Computed values

## UNCl (uranium nitride chloride) [No. 129]
r2SCAN meta-GGA results
remark: doubtful
D(E) averaged from about 0.2 eV below to about 0.2 eV above E_F: 0.519 states/eV per atom
spin polarisation near the Fermi level: 100 %

## Cu7Au2 [P-31m]
DFT (PBEsol) results
D(E) averaged from about 0.2 eV below to about 0.2 eV above E_F: 0.278 states/eV per atom

## CuNi3Pt4 [No. 123]
DFT (PBEsol) results
D(E) averaged from about 0.2 eV below to about 0.2 eV above E_F: 1.360 states/eV per atom
spin polarisation near the Fermi level: -40.94 %
maximum atom-resolved spin moment: 0.696 μ_B
MAE per atom (> 0 for easy axis): 0.228 meV per atom
magnetocrystalline anisotropy energy per unit volume (positive values favor an easy axis): 2.818 MJ/m³
local orbital moment on the most magnetic species: 0.018 μ_B

## Ba2CaO6Tc [No. 87]
HSE06 hybrid DFT results
D(E) averaged from about 0.2 eV below to about 0.2 eV above E_F: 0.459 states/eV per atom

## CrO6Pb2Re [No. 225]
DFT (PBEsol) results
remark: doubtful
D(E) averaged from about 0.2 eV below to about 0.2 eV above E_F: 0.234 states/eV per atom
spin polarisation near the Fermi level: -98.37 %
maximum atom-resolved spin moment: 2.219 μ_B

## Au6Pd [No. 166]
MS-PBEl results
D(E) averaged from about 0.2 eV below to about 0.2 eV above E_F: 0.307 states/eV per atom

## LaIrCu [Imma]
r2SCAN meta-GGA results
D(E) averaged from about 0.2 eV below to about 0.2 eV above E_F: 0.461 states/eV per atom

## RuScZn5 [No. 123], +2.4% biaxial strain in the (001) plane, other dimensions held
r2SCAN+D3(BJ)-ATM results
D(E) averaged from about 0.2 eV below to about 0.2 eV above E_F: 0.577 states/eV per atom
strain energy: 11.20 meV per atom
average of the two in-plane principal stresses (tension taken as positive): 4.330 GPa

## Sn2TaTi3 [No. 164]
HSE06 hybrid DFT results
D(E) averaged from about 0.2 eV below to about 0.2 eV above E_F: 0.468 states/eV per atom

## CaFe2B2 [I4/mmm], at 2 GPa
r2SCAN meta-GGA results
D(E) averaged from about 0.2 eV below to about 0.2 eV above E_F: 0.409 states/eV per atom
spin polarisation near the Fermi level: -66.69 %
maximum atom-resolved spin moment: 1.146 μ_B

## CaNiSi2 [No. 166]
HISS results
D(E) averaged from about 0.2 eV below to about 0.2 eV above E_F: 0.217 states/eV per atom
⟨v_F⟩: 8.755 10⁵ m/s
energy difference ΔE with respect to the Cmcm phase: -25.30 meV per atom
Voigt-Reuss-Hill Poisson ratio ν_VRH: 0.253
polycrystalline longitudinal sound velocity: 6.673 km/s
transverse elastic wave velocity in the polycrystal: 3.837 km/s

## Sc2TiCu [P4/mmm], -0.5% uniaxial strain along [001]
DFT (PBEsol) results
D(E) averaged from about 0.2 eV below to about 0.2 eV above E_F: 1.104 states/eV per atom
⟨v_F⟩: 2.513 10⁵ m/s
strain energy: 0.045 meV per atom
tension-positive uniaxial stress: -0.290 GPa